We ran PET-OMat-S (machine-learned potential) on the (100) surface plane of tetragonal Al2AuZr2 (P4/mbm) (19.7 Å film) and found that its E_surf is 1.71 J/m^2.
When the (0001) surface plane of rhombohedral Mo5Ta2 (R-3m) (6.4 Å film) is calculated with HSEsol+SOC (remark: doubtful: it includes the strain energy of another functional's geometry), the E_surf is 3.59 J/m^2.
We ran PBEsol+D3 on the (010) surface plane of orthorhombic CdMgSe3Zn (Imm2) (4.2 Å film) (remark: doubtful: it includes the strain energy of another functional's geometry) and found that its E_surf is 0.55 J/m^2.
When the (10-10) surface plane of rhombohedral Au4YZn3 (R-3m) (6.4 Å film) is calculated with PET-MAD-S 1.6 (machine-learned potential), the E_surf is 1.11 J/m^2.